DFT results

DD-RSH-CAM gives niobium-site cobalt in B-Nb2O5 (space group C2/c) (remark: less sure for a partly filled d or f shell; this method missed its lab check) a (-1/-2) CTL above the VBM of 2.16 eV, a (-1/-2) CTL below the CBM of 2.66 eV, a (-2/-3) CTL above the VBM of 2.74 eV and a (-2/-3) CTL below the CBM of 2.08 eV.
DFT (r2SCAN) predicts that a Ga atom (bonded to 4 O; 3.09 Å from the defect) at an O vacancy (charge +2; the missing O was bonded to 1 In and 2 Ga; nearest metals Ga at 2.0 Å, Ga at 2.3 Å, In at 2.5 Å, Ga at 2.9 Å and Ga at 3.1 Å) in amorphous In-Ga oxide (In:Ga = 1:2) (remark: not checked against measurements; a learned potential made the glass; without the cell's charged background, about 0.2 eV higher per unit of positive charge; with the core hole its sign may differ) has an initial-state Ga 1s core-level binding energy shift relative to the Ga average in the defect-free film of -0.01 eV and a Ga 1s binding energy shift in the initial-state approximation, relative to the same atom without the defect of 0.05 eV.
harmonic transition-state theory on RPBE//rev-vdW-DF2 gives SiICH3(a) → SiCH3(a) + I(a) on the Si-terminated (110) face of Mo5Si3 a 200 °C forward rate constant, log10(k/s⁻¹) of 9.3, a 300 °C forward rate constant, log10(k/s⁻¹) of 9.8, a 400 °C forward rate constant, log10(k/s⁻¹) of 10.2 and a log10(k_rev/s⁻¹) at 300 °C, per site at unit coverages of 4.5.
TASK on r²SCAN geometries gives germanium-doped GaSb (F-43m) with a dopant concentration of 5.5×10²⁰ atoms/cm³ (3.12% of the antimony replaced) (without spin-orbit coupling, r2SCAN+rVV10 cell size and shape kept as before doping, periodically spaced neutral dopants) (remark: the same calculation in HSE06 missed its lab check) a shift of the absorption edge to higher energy of 0.471 eV, a m*_opt (holes) of 0.308 m_e and an intraband plasma frequency of 1.57 eV.